| compound | case | theory | remark | net Bader charge per area of the lower PtSi [e/nm²] | net Bader charge per area of the TiN [e/nm²] | net Bader charge per area of the upper PtSi [e/nm²] |
|---|---|---|---|---|---|---|
| MnP-type PtSi(010) on both sides of 7 atomic planes of N-terminated rock-salt TiN(111) | listed from the bottom up, matched at 3:13:3 surface cells, strained by up to 2.8%, each crystal's close-packed rows turned from the last one's by 1° then 1° | DFT-r2SCAN | an idealized interface; a lower structure may exist | 7.4 | -15.6 | 8.1 |